Computed values

Formula  Symmetry  Case  Method  Remark  Work function [eV]
(010) orthorhombic TiZrN surface  Pmmn  10.3 Å film  r2SCAN+SOC  -  3.14
(100) tetragonal TiSc₄N₄ surface  I4/m  10.4 Å film  PBEsol  -  2.57
(101̄0) hexagonal Ni₄Zr₃Si₂ surface  P6̄2m  16.3 Å film  r2SCAN+rVV10  -  3.87
Al₃CuFe₂  -  (110)-oriented slab, about 8 Å thick, with Ag for the outermost Cu  HSE12s  doubtful  4.49
(0001) trigonal Au₄Y₂Mg₃ surface  P3̄m1  9.5 Å film  optB88-vdW  -  3.28
(112̄0) hexagonal molybdenum dinitride surface  P6̄m2  14.4 Å film  r2SCAN  -  3.19
Ti3VC2P2  P3m1  (11-20) surface, 4.7 Å film  WC  -  4.09
Mg3Pd2Ag3  P-62m  (10-10) surface, 12.6 Å film  optB88-vdW  -  4.20
(110) tetragonal NiIr₄Y₅ surface  P4/mmm  7.1 Å film  r2SCAN  -  3.71
(001) tetragonal NbScGe surface  P4/nmm  14.8 Å film  r2SCAN+SOC  -  2.60
(110) cubic dimanganese arsenide surface  F4̄3m  7.7 Å film  PBEsol  doubtful  4.47
NiAgCu2  R3m  (11-20) surface, 5.3 Å film  PBEsol  -  4.45